First-principles data

tetragonal ScPd₅Si (P4/mmm), neutral Sc interstitial (Scᵢ), 28-atom supercell, referenced to the pure elements by r2SCAN meta-GGA → E_form -0.56 eV
trigonal MgV₂O₄ (P3m1), Mn-on-vanadium substitution (Mn_V) (site 6 of 6), 1/12 substitution by MS0 → near-Fermi-level density of states (DOS, window half-width ≈ 0.4 eV) 0.375 states/eV per atom, spin polarisation in the vicinity of the Fermi level 99.98 %, total spin magnetic moment of the cell 26 μB, largest local magnetic moment (spin contribution) 4.426 μB
Mn13Si3 (Pm-3m), Fe substituting for Mn (site 2 of 4), 1 in 26 by PET-OMat-S (machine-learned potential) → substitution energy 0.18 eV
hexagonal Y₃IrAu₂In₃ (P6̄2m) by DFT (PBEsol) (remark: without LO-TO splitting) → highest-frequency Γ mode without LO–TO splitting 174 cm^-1
monoclinic W₂Se₃Te (Pm), 2D sheet, 1L by DFT-LDA (remark: doubtful) → EA 5.38 eV
δ-Pd₂Al₃ by vdW-DF-cx → near-Fermi-level density of states (DOS, window half-width ≈ 0.4 eV) 0.239 states/eV per atom
GaAlNP (P3m1) by HSE06+D3(BJ) → calculated VBM–CBM gap 0.00 eV
tetragonal La₃Co₂Si₂N₃ (I4/mmm) by optPBE-vdW → near-Fermi-level density of states (DOS, window half-width ≈ 0.2 eV) 0.400 states/eV per atom
Fe₃Ga, (101̄0)-cut slab, ~13 Å thick, outermost Fe replaced by Ni by BEEF-vdW → near-Fermi-level density of states (DOS, window half-width ≈ 0.2 eV) 0.751 states/eV per atom, spin polarisation in the vicinity of the Fermi level -44.71 %, largest local magnetic moment (spin contribution) 2.384 μB
YBi2Cu3O6 (C2/m) by HSE06 hybrid DFT → E_form -1.43 eV/atom
monoclinic La₃GaSi (010) surface (P2₁/m), 7.3 Å thin film by HSEsol+SOC → work function Φ 3.35 eV
orthorhombic silver gallate (100) surface (Pna2₁), 8.2 Å thin film by DFT-LDA → ionisation energy 5.91 eV
triclinic CoBiAsO₅ (P1̄), Sb-on-Bi substitution (Sb_Bi), 1/4 substitution by SCAN+rVV10 → total spin magnetic moment of the cell 12 μB, largest local magnetic moment (spin contribution) 2.704 μB
LaTl2P2S7 (C2/m), neutral P vacancy (next to 4 S), 24-atom cell, from the pure elements by DFT (PBEsol) → E_form 3.05 eV
orthorhombic SrCaPdGa (110) surface (Amm2), 10.7 Å thin film by TM → work function Φ 3.08 eV
orthorhombic RuPdGeSi (010) surface (Pmn2₁), 11.3 Å thin film by LAK (remark: doubtful) → work function Φ 4.66 eV